Relaxed structures from a DFT study of Co on Sn's site in Zn2SnO4 (P4122)

They can include metastable forms and reference structures, such as a clean host or a free molecule. Learned potentials proposed many of the starting structures, and made any amorphous part.

A periodic cell (CoO64Sn15Zn32, atomic moments summing to 1 μB), relaxed in r2SCAN with forces of up to 0.19 eV/Å left:
112
Lattice="6.133 6.133 -8.6148 6.133 -6.133 -8.6148 -6.133 6.133 -8.6148" pbc="T T T"
O 6.088 4.579 -23.659
Zn 4.742 6.131 -23.694
O 4.561 3.198 -21.616
O 4.563 6.07 -21.594
O 7.71 3.208 -21.454
Zn 6.136 4.765 -21.54
Zn 4.568 7.688 -20.459
O 2.938 4.559 -19.471
Sn 7.578 3.063 -19.385
O 6.194 4.562 -19.429
O 6.2 1.564 -19.323
O 9.075 1.576 -19.303
O 2.919 7.708 -19.3
O 2.958 1.547 -19.174
Zn 4.562 4.545 -18.301
O 7.684 0.067 -17.286
O 1.717 0.185 -17.253
Zn 6.083 1.383 -17.257
O 1.699 2.861 -17.282
O 7.703 2.929 -17.32
O 1.573 6.189 -17.279
O 1.581 9.087 -17.317
O 10.713 0.067 -17.181
O 4.415 0.185 -17.215
Zn 0.05 1.381 -17.211
Sn 9.199 1.437 -17.233
Co 3.066 1.484 -17.233
O 4.435 2.861 -17.183
O 4.559 6.19 -17.185
Zn 0.002 7.501 -17.23
Sn 3.066 7.58 -17.231
Zn 1.57 4.543 -16.163
Zn 7.679 4.572 -16.154
O 3.174 1.548 -15.292
O 6.045 1.558 -15.171
O 9.323 1.577 -15.164
O 3.213 7.708 -15.164
Zn 4.678 0.011 -15.126
O -0.068 1.565 -15.144
Sn 4.647 3.038 -15.117
Sn -1.446 3.063 -15.08
O 6.04 4.536 -15.052
Zn -1.378 6.137 -15.077
Zn 4.752 6.122 -15.081
O -0.055 7.698 -15.134
Sn -1.424 9.204 -15.076
O 3.212 -1.58 -14.991
O 9.339 -1.58 -14.997
O 6.053 -1.542 -15.046
O -0.062 4.562 -15.035
O 3.194 4.559 -14.994
Zn 1.58 1.549 -14.059
Zn 7.652 1.558 -14.02
Zn 1.564 7.69 -14.004
O 4.572 -2.926 -13.007
O 4.564 -0.058 -12.988
O -1.579 3.207 -13.01
O 4.533 3.179 -13.035
O -1.578 6.076 -12.965
O 4.568 6.066 -12.97
Sn 3.074 -1.441 -12.921
Zn 6.134 -1.381 -12.92
Sn 9.198 -1.444 -12.928
O 1.577 -0.056 -12.885
O 7.697 -0.066 -12.88
Sn 3.067 4.688 -12.923
Zn 6.13 4.749 -12.929
Zn -0.004 4.764 -12.922
O 1.57 6.07 -12.872
O 7.732 -2.952 -12.814
O 1.571 3.198 -12.849
O 7.692 3.206 -12.843
Zn 4.566 1.55 -11.845
Zn -1.582 7.683 -11.793
O 2.931 -1.572 -10.854
O -3.213 4.552 -10.86
O 2.925 4.552 -10.855
O 6.224 -1.597 -10.798
Zn 1.377 0.003 -10.773
Zn 7.513 -0.012 -10.769
Sn 1.422 3.071 -10.774
Sn 7.559 3.065 -10.775
O 0.044 4.579 -10.805
O 6.211 4.59 -10.805
Zn 1.39 6.131 -10.772
O 6.219 -4.575 -10.682
Sn 7.618 -3.096 -10.734
O 0.054 1.564 -10.715
O 2.919 1.579 -10.685
O 6.19 1.559 -10.716
Zn 4.585 -1.562 -9.696
Zn -1.598 4.645 -9.678
Zn 4.577 4.576 -9.694
O 1.568 0.06 -8.667
O 1.572 2.928 -8.704
O 4.564 0.059 -8.568
Zn -0.003 1.369 -8.617
Sn 3.066 1.44 -8.617
O 4.563 -3.205 -8.531
O 4.561 2.927 -8.532
O -1.582 2.954 -8.533
Zn -4.536 4.646 -7.558
Zn 1.554 4.578 -7.542
O -0.058 1.56 -6.518
O 3.212 1.578 -6.548
Sn -1.427 3.065 -6.46
O 3.2 -1.573 -6.381
Zn 1.566 1.553 -5.387
Sn 3.057 -1.442 -4.315
O 1.567 -0.059 -4.248
Zn -1.521 1.558 -3.218
Zn 1.453 0.01 -2.11

A periodic cell (CoO64Sn15Zn32, atomic moments summing to 2.9 μB), relaxed in r2SCAN with forces of up to 0.24 eV/Å left:
112
Lattice="6.133 6.133 -8.6148 6.133 -6.133 -8.6148 -6.133 6.133 -8.6148" pbc="T T T"
Zn 4.751 6.136 -23.695
O 4.573 3.214 -21.631
O 4.565 6.074 -21.598
O 7.713 3.208 -21.453
Zn 6.133 4.761 -21.539
Zn 4.569 7.688 -20.46
O 2.939 4.567 -19.478
Sn 7.574 3.061 -19.383
O 6.187 4.554 -19.421
O 2.946 1.568 -19.308
O 6.195 1.563 -19.325
O 9.074 1.576 -19.301
O 2.923 7.719 -19.299
Zn 4.555 4.536 -18.294
O 7.677 0.072 -17.283
Zn 6.08 1.392 -17.252
O 1.685 2.851 -17.294
O 7.697 2.921 -17.317
O 1.573 6.185 -17.285
O 1.586 9.081 -17.317
O 10.724 0.073 -17.183
O 1.729 0.158 -17.237
O 4.407 0.158 -17.231
Zn 0.056 1.394 -17.215
Co 3.068 1.43 -17.231
Sn 9.2 1.436 -17.233
O 4.444 2.847 -17.172
O 4.559 6.184 -17.18
Zn 0.003 7.499 -17.23
Sn 3.066 7.572 -17.231
Zn 1.576 4.536 -16.173
Zn 7.673 4.566 -16.155
O 6.034 1.549 -15.162
O 3.182 1.568 -15.158
O 9.324 1.577 -15.165
O 3.209 7.719 -15.164
O 6.046 -1.532 -15.053
Zn 4.665 0.027 -15.077
O -0.063 1.564 -15.141
Sn 4.633 3.035 -15.092
Sn -1.442 3.063 -15.082
O 6.033 4.528 -15.055
Zn -1.368 6.133 -15.083
Zn 4.751 6.122 -15.076
O -0.052 7.702 -15.137
Sn -1.425 9.205 -15.083
O -0.043 10.711 -15.052
O 3.216 -1.566 -14.987
O 9.344 -1.57 -15.007
O -0.055 4.556 -15.043
O 3.193 4.565 -14.989
Zn 1.57 1.558 -14.019
Zn 7.653 1.559 -14.021
Zn 1.563 7.689 -14.002
O 4.563 -2.925 -13.006
O -1.581 3.206 -13.012
O 4.551 3.203 -13.005
O -1.566 6.071 -12.985
O 4.566 6.072 -12.97
Sn 3.071 -1.434 -12.91
Zn 6.14 -1.387 -12.921
Sn 9.199 -1.44 -12.936
O 1.564 -0.061 -12.864
O 4.573 -0.069 -12.948
O 7.7 -0.059 -12.881
Sn 3.066 4.693 -12.917
Zn 6.125 4.744 -12.929
Zn -0.002 4.76 -12.924
O 1.567 6.073 -12.867
O 7.714 -2.928 -12.844
O 1.559 3.214 -12.833
O 7.701 3.206 -12.845
Zn 4.565 1.561 -11.836
Zn -1.573 7.69 -11.83
O -3.216 4.566 -10.864
Sn 7.63 -3.096 -10.758
O 2.93 -1.58 -10.844
O 6.229 -1.603 -10.797
Zn 1.367 -0.001 -10.766
Zn 7.512 -0.011 -10.774
Sn 1.424 3.071 -10.766
Sn 7.557 3.07 -10.775
O 0.042 4.578 -10.798
O 2.922 4.562 -10.845
O 6.219 4.602 -10.797
Zn 1.381 6.135 -10.77
O 6.229 -4.583 -10.69
O 0.051 1.568 -10.71
O 2.917 1.581 -10.68
O 6.194 1.564 -10.711
Zn 4.591 -1.566 -9.696
Zn -1.595 4.609 -9.687
Zn 4.58 4.579 -9.694
O 1.565 0.057 -8.666
O 1.573 2.928 -8.7
O 4.566 0.056 -8.568
Zn -0.003 1.366 -8.617
Sn 3.066 1.436 -8.616
O 4.568 -3.211 -8.534
O -1.585 2.947 -8.534
O 4.56 2.928 -8.535
Zn -4.538 4.611 -7.548
Zn 1.552 4.579 -7.542
O 3.215 1.581 -6.552
O -0.062 1.563 -6.522
Sn -1.425 3.07 -6.46
O 3.201 -1.581 -6.392
Zn 1.566 1.562 -5.396
Sn 3.061 -1.435 -4.327
O 1.558 -0.07 -4.287
Zn -1.521 1.56 -3.217
Zn 1.467 0.028 -2.157

A periodic cell (CoO64Sn15Zn32, charge +2, atomic moments summing to 2.8 μB), relaxed in r2SCAN with forces of up to 0.16 eV/Å left:
112
Lattice="6.133 6.133 -8.6148 6.133 -6.133 -8.6148 -6.133 6.133 -8.6148" pbc="T T T"
O 6.089 4.587 -23.656
Zn 4.725 6.128 -23.691
O 4.569 3.201 -21.617
O 4.568 6.07 -21.596
O 7.716 3.216 -21.459
Zn 6.14 4.76 -21.539
Zn 4.572 7.686 -20.458
O 2.937 4.564 -19.464
Sn 7.587 3.066 -19.384
O 6.2 4.562 -19.434
O 6.206 1.557 -19.319
O 9.084 1.568 -19.309
O 2.919 7.724 -19.302
O 2.985 1.565 -19.144
Zn 4.571 4.557 -18.311
O 7.675 0.064 -17.289
Zn 6.099 1.402 -17.272
O 1.697 2.843 -17.271
O 7.697 2.916 -17.315
O 1.57 6.192 -17.283
O 1.58 9.094 -17.316
O 10.722 0.064 -17.176
O 1.734 0.193 -17.244
O 4.397 0.195 -17.225
Zn 0.033 1.4 -17.195
Sn 9.199 1.427 -17.232
Co 3.067 1.462 -17.232
O 4.437 2.845 -17.194
O 4.561 6.192 -17.181
Sn 3.066 7.591 -17.231
Zn 1.56 4.555 -16.154
Zn 7.68 4.578 -16.163
O 3.146 1.566 -15.321
O 6.014 1.529 -15.186
O 9.314 1.569 -15.156
O 3.212 7.725 -15.162
Zn 4.684 0.002 -15.096
O -0.074 1.558 -15.148
Sn -1.455 3.066 -15.081
Sn 4.64 3.052 -15.127
O 6.042 4.53 -15.056
Zn -1.383 6.142 -15.078
Zn 4.75 6.129 -15.083
O -0.049 7.697 -15.138
Sn -1.423 9.199 -15.077
O 9.344 -1.579 -14.995
O 3.236 -1.536 -15.004
O 6.059 -1.539 -15.037
O -0.068 4.562 -15.03
O 3.193 4.565 -15.001
Zn 7.641 1.544 -14.013
Zn 1.556 1.551 -14.037
Zn 1.561 7.689 -14.005
O 4.529 3.172 -13.051
O 4.573 -2.928 -13.005
O 4.575 -0.053 -12.994
O -1.583 3.216 -13.004
O -1.58 6.079 -12.968
O 4.575 6.056 -12.978
Sn 9.204 -1.451 -12.927
Sn 3.08 -1.431 -12.915
Zn 6.134 -1.404 -12.912
O 1.579 -0.054 -12.882
O 7.688 -0.076 -12.873
Sn 3.062 4.681 -12.924
Zn 6.13 4.73 -12.939
Zn -0.009 4.758 -12.924
O 1.563 6.069 -12.869
O 7.736 -2.958 -12.798
O 1.562 3.201 -12.848
O 7.692 3.205 -12.845
Zn 4.565 1.554 -11.84
Zn -1.558 7.686 -11.813
O 2.937 -1.575 -10.852
O 2.922 4.554 -10.856
O 6.222 -1.603 -10.794
Zn 1.382 0.008 -10.771
Zn 7.515 -0.005 -10.767
Sn 1.424 3.065 -10.773
Sn 7.548 3.065 -10.771
O -3.236 4.595 -10.849
O 0.044 4.587 -10.808
O 6.205 4.594 -10.813
Zn 1.408 6.128 -10.773
O 6.249 -4.603 -10.665
Sn 7.624 -3.083 -10.723
O 0.05 1.564 -10.71
O 2.92 1.577 -10.685
O 6.188 1.556 -10.711
Zn 4.584 -1.555 -9.688
Zn -1.593 4.617 -9.696
Zn 4.575 4.573 -9.695
O 1.563 0.059 -8.676
O 1.568 2.925 -8.699
O 4.568 0.057 -8.559
Zn 0 1.376 -8.618
Sn 3.067 1.436 -8.617
Zn 6.131 1.375 -8.614
O 4.568 -3.218 -8.535
O 4.564 2.925 -8.535
O -1.58 2.963 -8.536
Zn -4.541 4.618 -7.541
Zn 1.557 4.573 -7.54
O -0.056 1.557 -6.522
O 3.211 1.578 -6.548
Sn -1.418 3.064 -6.464
O 3.195 -1.576 -6.385
Zn 1.567 1.557 -5.393
Sn 3.051 -1.43 -4.323
O 1.557 -0.053 -4.242
Zn -1.509 1.543 -3.224
Zn 1.448 0.002 -2.139

A periodic cell (CoO160Sn39Zn80, charge -1), relaxed in r2SCAN:
280
Lattice="6.133 12.266 -8.6148 6.133 12.266 8.6148 12.266 -6.133 -8.6148" pbc="T T T"
Zn 17.027 6.133 -15.08
O 18.323 7.699 -15.102
O 16.827 3.204 -13.012
O 16.83 6.068 -12.973
O 16.814 9.341 -13.002
Sn 15.334 4.694 -12.925
O 13.832 6.069 -12.872
Zn 18.401 10.886 -12.928
O 13.835 9.337 -12.834
O 19.975 9.327 -12.85
Zn 16.841 7.692 -11.853
O 15.192 4.553 -10.854
O 15.185 10.688 -10.851
Zn 13.642 -0.019 -10.76
Sn 13.7 3.059 -10.77
O 12.326 4.562 -10.823
Zn 13.643 6.132 -10.77
Sn 13.682 9.205 -10.762
Sn 19.831 9.191 -10.782
O 12.305 10.701 -10.805
O 18.457 10.696 -10.823
Zn 19.776 12.261 -10.77
Sn 13.757 -3.106 -10.701
O 12.327 1.558 -10.715
O 15.197 1.578 -10.686
O 12.322 7.692 -10.716
O 15.189 7.716 -10.687
O 18.453 7.695 -10.714
O 18.46 13.832 -10.716
O 21.329 13.84 -10.684
Zn 10.702 4.581 -9.699
Zn 16.84 4.575 -9.696
Zn 16.834 10.714 -9.697
Zn 10.668 10.793 -9.65
O 13.834 0.053 -8.659
O 13.847 2.922 -8.699
O 13.831 6.193 -8.669
O 7.712 9.073 -8.694
O 13.843 9.061 -8.694
O 13.798 12.332 -8.672
O 19.961 12.326 -8.667
Zn 12.155 13.633 -8.662
O 19.975 15.191 -8.699
Zn 12.375 -4.756 -8.564
O 10.7 0.06 -8.563
Zn 12.274 1.367 -8.612
Sn 15.338 1.422 -8.615
O 10.696 6.197 -8.565
O 16.832 6.192 -8.561
Zn 12.261 7.517 -8.615
Zn 18.401 7.509 -8.613
Sn 9.198 7.581 -8.616
Sn 15.333 7.569 -8.617
O 16.817 12.327 -8.558
O 7.82 12.411 -8.641
O 10.574 12.41 -8.581
Zn 18.387 13.642 -8.619
Sn 15.302 13.697 -8.606
Sn 21.466 13.699 -8.613
O 10.688 2.93 -8.534
O 10.687 9.073 -8.533
O 16.823 9.063 -8.53
O 16.811 15.19 -8.534
Zn 13.835 -1.608 -7.556
Zn 7.729 10.795 -7.565
Zn 7.684 4.573 -7.544
Zn 13.825 4.57 -7.544
Zn 13.806 10.721 -7.538
Zn 19.953 10.701 -7.541
Zn 19.957 16.84 -7.544
O 9.305 13.821 -6.66
O 9.336 -4.553 -6.55
Sn 10.832 -3.063 -6.46
Zn 10.891 -0.003 -6.462
O 9.338 1.578 -6.548
O 12.206 1.568 -6.513
O 15.476 1.579 -6.544
Sn 10.832 3.067 -6.464
Zn 10.889 6.134 -6.464
Zn 17.027 6.133 -6.457
O 6.074 7.692 -6.515
O 9.346 7.701 -6.543
O 12.209 7.7 -6.514
O 15.475 7.707 -6.547
O 18.346 7.7 -6.51
Sn 4.715 9.205 -6.469
Sn 10.835 9.203 -6.463
Sn 16.967 9.198 -6.458
Zn 10.779 12.281 -6.549
Zn 17.024 12.261 -6.455
O 12.182 13.819 -6.534
O 15.464 13.839 -6.539
O 18.338 13.83 -6.516
O 21.609 13.846 -6.545
Sn 10.775 15.295 -6.528
Sn 16.958 15.328 -6.466
Zn 17.02 18.396 -6.462
O 9.332 -1.576 -6.377
O 12.207 -1.564 -6.41
O 9.336 4.553 -6.38
O 12.207 4.567 -6.41
O 15.473 4.553 -6.376
O 6.089 10.703 -6.421
O 9.329 10.663 -6.366
O 12.183 10.721 -6.424
O 15.468 10.685 -6.379
O 18.344 10.694 -6.398
O 12.177 16.801 -6.434
O 15.465 16.819 -6.382
O 18.337 16.828 -6.411
O 21.607 16.819 -6.381
Zn 7.734 13.814 -5.456
Zn 13.831 1.55 -5.391
Zn 7.689 1.553 -5.385
Zn 7.697 7.689 -5.392
Zn 13.831 7.688 -5.388
Zn 13.779 13.818 -5.414
Zn 19.96 13.81 -5.388
Zn 19.963 19.955 -5.391
O 10.697 -0.061 -4.359
O 4.552 3.194 -4.38
O 10.69 3.207 -4.393
O 16.826 3.205 -4.386
O 4.564 6.069 -4.364
O 10.701 6.071 -4.361
O 16.834 6.076 -4.359
O 10.694 9.337 -4.389
O 16.821 9.332 -4.389
O 10.688 12.212 -4.376
O 16.848 12.193 -4.353
O 10.669 15.452 -4.428
O 16.82 15.471 -4.394
O 10.702 18.327 -4.36
O 16.826 18.335 -4.361
Zn 6.119 -1.368 -4.292
Sn 9.194 -1.435 -4.307
O 7.696 -0.063 -4.254
O 13.834 -0.062 -4.251
Sn 9.196 4.7 -4.309
Sn 15.339 4.7 -4.305
Zn 6.128 4.75 -4.299
Zn 12.268 4.755 -4.307
O 7.696 6.073 -4.254
O 13.835 6.071 -4.255
Sn 9.201 10.834 -4.307
Sn 15.335 10.832 -4.307
Zn 18.409 10.848 -4.276
Zn 6.142 10.895 -4.321
Zn 12.26 10.916 -4.336
O 7.704 12.213 -4.262
O 13.838 12.21 -4.256
O 19.962 12.196 -4.254
Sn 9.198 16.953 -4.319
Zn 12.253 16.979 -4.34
Sn 15.323 16.961 -4.313
Zn 18.397 17.021 -4.309
O 13.816 18.325 -4.264
O 7.714 3.204 -4.227
O 13.849 3.203 -4.224
O 7.712 9.334 -4.223
O 13.843 9.34 -4.229
O 13.841 15.461 -4.229
O 19.978 15.465 -4.226
Zn 10.707 13.827 -3.251
Zn 4.526 1.546 -3.163
Zn 10.706 1.558 -3.231
Zn 4.577 7.688 -3.236
Zn 10.715 7.695 -3.236
Zn 16.892 7.688 -3.208
Zn 16.845 13.821 -3.238
Zn 10.711 19.95 -3.237
Zn 16.836 19.96 -3.231
Sn 7.562 3.063 -2.155
Sn 13.704 3.065 -2.154
O 2.933 4.571 -2.231
O 6.188 4.563 -2.201
O 9.061 4.555 -2.24
O 12.331 4.567 -2.205
O 15.202 4.553 -2.234
Zn 7.502 6.125 -2.15
Zn 13.656 6.134 -2.152
Sn 7.565 9.198 -2.157
Sn 13.704 9.198 -2.159
O 6.193 10.699 -2.211
O 9.06 10.687 -2.236
O 12.327 10.698 -2.216
O 15.199 10.688 -2.237
O 18.487 10.667 -2.181
Zn 7.51 12.267 -2.163
Zn 13.64 12.264 -2.158
Sn 13.695 15.325 -2.16
O 9.058 16.816 -2.243
O 12.318 16.823 -2.218
O 15.188 16.817 -2.242
Zn 13.632 18.392 -2.161
Sn 13.699 21.466 -2.15
Zn 7.5 -0.004 -2.148
O 6.202 1.561 -2.125
O 9.064 1.578 -2.068
O 6.192 7.698 -2.1
O 9.064 7.709 -2.072
O 12.331 7.695 -2.101
O 15.206 7.712 -2.078
O 18.483 7.685 -2.078
O 9.062 13.841 -2.071
O 12.319 13.828 -2.103
O 15.196 13.843 -2.074
O 12.323 19.963 -2.098
O 15.187 19.964 -2.074
O 2.959 1.553 -1.952
Zn 4.556 4.525 -1.055
Zn 10.705 4.573 -1.082
Zn 16.862 4.59 -1.073
Zn 10.709 10.712 -1.085
Zn 16.86 10.7 -1.076
Zn 10.703 16.84 -1.083
O 7.703 2.932 -0.091
O 7.705 6.191 -0.052
O 13.854 6.194 -0.056
O 7.712 9.057 -0.086
O 13.852 9.055 -0.088
O 7.699 12.323 -0.057
O 13.831 12.325 -0.057
O 7.709 15.192 -0.092
O 13.843 15.192 -0.088
O 13.834 18.46 -0.055
Co 3.065 1.492 0.002
O 1.648 2.877 -0.04
O 4.483 2.875 0.042
O 4.571 6.184 0.047
Zn 6.133 7.501 0
Zn 12.282 7.505 0.003
Sn 9.205 7.564 -0.004
Sn 15.366 7.569 -0.013
Zn 12.264 13.643 -0.001
Sn 9.199 13.699 0
Sn 15.334 13.698 -0.005
Zn 12.269 19.778 0.001
O 10.708 6.192 0.051
O 16.868 6.202 0.059
O 4.557 9.061 0.085
O 10.692 9.061 0.082
O 16.829 9.071 0.091
O 10.699 12.323 0.055
O 10.686 15.195 0.09
O 10.699 18.455 0.053
O 10.688 21.326 0.08
Zn 7.672 4.563 1.07
Zn 7.686 10.705 1.073
Zn 13.819 10.702 1.068
Zn 4.751 6.114 2.147
O 6.072 7.69 2.1
O 9.341 7.709 2.067
O 12.207 7.696 2.1
O 9.333 13.84 2.07
O 12.207 13.829 2.097
O 3.196 4.569 2.233
Sn 4.707 9.198 2.158
Sn 10.835 9.201 2.153
O 6.078 10.7 2.216
O 9.336 10.684 2.236
O 12.207 10.701 2.209
Zn 10.885 12.267 2.162
Sn 10.828 15.325 2.166
O 9.332 16.814 2.243
O 12.204 16.827 2.21
Zn 10.884 18.394 2.157
Zn 7.691 7.684 3.227
Zn 7.692 13.823 3.257
O 10.687 9.335 4.219
Sn 9.195 10.83 4.308
Zn 6.142 10.911 4.34
O 10.691 12.212 4.261
Sn 9.197 16.953 4.32
O 7.706 9.33 4.389
O 7.71 12.21 4.382
O 7.727 15.45 4.43
O 6.217 10.717 6.426
O 9.071 10.66 6.369
Zn 7.617 12.276 6.555

A periodic cell (CoO160Sn39Zn80, charge +1, atomic moments summing to 1.9 μB), relaxed in r2SCAN:
280
Lattice="6.133 12.266 -8.6148 6.133 12.266 8.6148 12.266 -6.133 -8.6148" pbc="T T T"
Zn 17.008 6.13 -15.077
O 18.336 7.696 -15.146
O 16.835 3.212 -13.016
O 16.834 6.074 -12.983
O 16.816 9.338 -13.009
Sn 15.332 4.695 -12.926
O 13.834 6.073 -12.871
O 19.975 9.324 -12.856
Zn 18.395 10.891 -12.925
O 13.828 9.345 -12.83
Zn 16.835 7.69 -11.846
O 15.196 4.552 -10.856
Zn 13.64 -0.005 -10.767
Sn 13.7 3.063 -10.769
O 12.326 4.566 -10.824
Zn 13.645 6.134 -10.77
Sn 13.686 9.207 -10.759
Sn 19.828 9.191 -10.778
O 12.303 10.716 -10.792
O 15.183 10.693 -10.847
O 18.456 10.694 -10.829
Zn 19.772 12.261 -10.769
Sn 13.758 -3.085 -10.713
O 12.327 1.559 -10.715
O 15.196 1.571 -10.688
O 12.319 7.702 -10.711
O 15.188 7.718 -10.685
O 18.455 7.693 -10.72
O 18.455 13.829 -10.715
O 21.325 13.837 -10.686
Zn 10.701 4.585 -9.7
Zn 16.842 4.574 -9.697
Zn 16.84 10.708 -9.694
Zn 10.669 10.757 -9.686
O 13.836 0.044 -8.669
O 13.847 2.918 -8.699
O 13.836 6.191 -8.67
O 7.718 9.101 -8.695
O 13.842 9.061 -8.692
O 13.792 12.337 -8.662
O 19.959 12.322 -8.668
O 19.972 15.19 -8.699
Zn 12.314 -4.729 -8.579
O 10.7 0.061 -8.563
Zn 12.27 1.373 -8.614
Sn 15.338 1.425 -8.617
O 10.694 6.21 -8.565
O 16.835 6.189 -8.562
Zn 12.27 7.507 -8.617
Zn 18.401 7.508 -8.615
Sn 9.197 7.586 -8.617
Sn 15.336 7.566 -8.617
O 16.818 12.321 -8.553
O 7.869 12.455 -8.624
O 10.527 12.457 -8.6
Zn 18.39 13.641 -8.616
Zn 12.22 13.667 -8.645
Sn 15.317 13.693 -8.606
Sn 21.46 13.696 -8.613
O 10.687 2.935 -8.536
O 10.679 9.101 -8.535
O 16.825 9.061 -8.528
O 16.804 15.192 -8.529
Zn 13.826 -1.579 -7.546
Zn 7.685 4.577 -7.544
Zn 13.826 4.57 -7.543
Zn 13.826 10.712 -7.539
Zn 19.952 10.7 -7.544
Zn 7.724 10.757 -7.538
Zn 19.951 16.837 -7.544
O 9.282 13.825 -6.702
O 9.34 -4.553 -6.551
O 12.151 13.805 -6.559
Sn 10.822 -3.061 -6.462
Zn 10.89 0.003 -6.462
O 9.339 1.581 -6.547
O 12.207 1.568 -6.516
O 15.48 1.571 -6.544
Sn 10.833 3.071 -6.466
Zn 10.89 6.136 -6.466
Zn 17.024 6.13 -6.461
O 6.077 7.701 -6.518
O 9.342 7.735 -6.548
O 12.213 7.705 -6.521
O 15.478 7.706 -6.544
O 18.345 7.695 -6.51
Sn 4.71 9.206 -6.471
Sn 10.849 9.205 -6.466
Sn 16.97 9.195 -6.456
Zn 10.813 12.274 -6.49
Zn 17.027 12.26 -6.452
O 15.454 13.842 -6.539
O 18.333 13.829 -6.513
O 21.609 13.845 -6.544
Sn 10.772 15.317 -6.515
Sn 16.958 15.331 -6.462
Zn 17.023 18.4 -6.461
O 9.331 -1.576 -6.377
O 12.208 -1.574 -6.419
O 6.071 4.566 -6.401
O 9.336 4.562 -6.381
O 12.207 4.572 -6.411
O 15.476 4.553 -6.375
O 6.092 10.715 -6.433
O 9.361 10.724 -6.389
O 12.182 10.738 -6.441
O 15.474 10.685 -6.375
O 18.348 10.69 -6.391
O 12.174 16.793 -6.449
O 15.462 16.821 -6.382
O 18.336 16.831 -6.408
O 21.611 16.824 -6.385
Zn 7.696 1.556 -5.391
Zn 13.828 1.554 -5.392
Zn 7.694 7.687 -5.388
Zn 13.834 7.686 -5.389
Zn 7.697 13.82 -5.423
Zn 13.789 13.818 -5.404
Zn 19.959 13.812 -5.388
Zn 19.958 19.958 -5.384
O 10.694 -0.062 -4.363
O 4.554 3.191 -4.373
O 10.688 3.208 -4.394
O 16.83 3.206 -4.383
O 4.565 6.067 -4.358
O 10.7 6.079 -4.367
O 16.833 9.331 -4.378
O 10.693 9.352 -4.4
O 10.691 12.226 -4.391
O 10.656 15.436 -4.441
O 16.814 15.473 -4.392
O 10.703 18.32 -4.367
O 16.825 18.341 -4.361
Zn 6.123 -1.365 -4.296
Sn 9.191 -1.433 -4.306
O 13.831 -0.064 -4.258
Sn 9.201 4.702 -4.31
Sn 15.335 4.698 -4.305
Zn 6.132 4.754 -4.302
Zn 12.267 4.757 -4.309
O 7.698 6.074 -4.25
O 13.836 6.074 -4.253
O 16.841 6.074 -4.348
Sn 9.204 10.839 -4.301
Sn 15.335 10.832 -4.308
Zn 6.136 10.895 -4.314
Zn 12.264 10.903 -4.322
Zn 18.406 10.857 -4.284
O 7.707 12.216 -4.274
O 13.829 12.208 -4.265
O 16.845 12.193 -4.347
Sn 9.193 16.957 -4.314
Zn 12.257 16.988 -4.33
Sn 15.324 16.965 -4.313
Zn 18.396 17.024 -4.308
O 13.815 18.331 -4.263
O 7.692 -0.055 -4.245
O 7.709 3.204 -4.22
O 13.847 3.203 -4.225
O 7.72 9.346 -4.234
O 13.842 9.343 -4.232
O 19.96 12.189 -4.247
O 13.826 15.465 -4.238
O 19.98 15.465 -4.226
Zn 4.567 1.557 -3.182
Zn 10.71 1.561 -3.236
Zn 4.579 7.695 -3.239
Zn 10.717 7.697 -3.238
Zn 16.883 7.685 -3.21
Zn 10.706 13.827 -3.233
Zn 16.843 13.826 -3.237
Zn 10.703 19.946 -3.236
Zn 16.842 19.96 -3.235
Zn 7.52 -0.001 -2.15
Sn 7.576 3.068 -2.153
Sn 13.699 3.062 -2.155
O 2.938 4.555 -2.226
O 6.188 4.555 -2.191
O 9.061 4.558 -2.237
O 12.327 4.566 -2.208
O 15.196 4.554 -2.234
Zn 7.507 6.131 -2.151
Zn 13.647 6.132 -2.155
Sn 7.569 9.197 -2.157
Sn 13.703 9.199 -2.159
O 6.197 10.7 -2.215
O 9.063 10.693 -2.239
O 12.326 10.701 -2.219
O 15.194 10.691 -2.239
O 18.489 10.658 -2.166
Zn 7.51 12.266 -2.155
Zn 13.641 12.267 -2.155
Sn 13.694 15.33 -2.16
O 9.058 16.81 -2.247
O 12.314 16.826 -2.221
O 15.182 16.826 -2.243
Zn 13.632 18.394 -2.158
Sn 13.683 21.467 -2.152
O 6.193 1.562 -2.077
O 9.059 1.576 -2.063
O 6.194 7.699 -2.104
O 9.068 7.715 -2.075
O 12.332 7.699 -2.101
O 15.214 7.716 -2.075
O 9.059 13.838 -2.075
O 12.32 13.83 -2.105
O 15.191 13.846 -2.076
O 12.318 19.966 -2.096
O 15.188 19.998 -2.072
O 18.513 7.67 -2.05
O 2.981 1.557 -1.908
Zn 4.564 4.55 -1.068
Zn 10.71 4.577 -1.078
Zn 16.838 4.582 -1.078
Zn 10.713 10.712 -1.079
Zn 16.839 10.715 -1.081
Zn 10.702 16.84 -1.08
O 7.682 2.919 -0.078
O 7.705 6.194 -0.054
O 13.851 6.193 -0.057
O 7.713 9.06 -0.086
O 13.857 9.06 -0.089
O 7.7 12.324 -0.056
O 13.832 12.328 -0.056
O 7.709 15.189 -0.09
O 13.84 15.197 -0.089
O 13.832 18.473 -0.056
Co 3.066 1.463 0.003
O 1.699 2.846 -0.035
O 4.434 2.845 0.039
O 16.874 6.206 0.05
Zn 6.135 7.507 -0.002
Zn 12.278 7.508 0.004
Sn 9.207 7.57 -0.003
Sn 15.352 7.566 -0.01
Zn 12.265 13.645 0.001
Sn 9.201 13.699 -0.001
Sn 15.333 13.704 -0.004
Zn 12.26 19.775 0.002
O 4.571 6.176 0.054
O 10.707 6.195 0.054
O 4.561 9.055 0.084
O 10.694 9.065 0.084
O 16.849 9.06 0.079
O 10.702 12.325 0.054
O 10.687 15.194 0.088
O 10.696 18.454 0.056
O 10.688 21.327 0.078
Zn 7.685 4.574 1.069
Zn 7.686 10.705 1.07
Zn 13.816 10.707 1.07
O 6.075 7.692 2.101
O 9.34 7.716 2.071
O 12.208 7.703 2.103
O 9.341 13.837 2.072
O 12.207 13.831 2.103
O 3.191 4.555 2.227
Zn 4.758 6.13 2.153
Sn 4.706 9.199 2.157
Sn 10.833 9.203 2.154
O 6.081 10.7 2.219
O 9.337 10.694 2.239
O 12.204 10.706 2.216
Zn 10.889 12.27 2.157
Sn 10.833 15.329 2.162
O 9.332 16.809 2.246
Zn 10.886 18.398 2.157
Zn 7.694 7.688 3.228
Zn 7.698 13.82 3.226
O 10.682 9.35 4.231
Sn 9.192 10.838 4.301
Zn 6.135 10.9 4.325
O 10.688 12.219 4.278
Sn 9.2 16.956 4.313
O 7.708 9.346 4.398
O 7.706 12.225 4.394
O 7.74 15.431 4.442
O 6.217 10.735 6.443
O 9.038 10.72 6.389
Zn 7.587 12.271 6.495
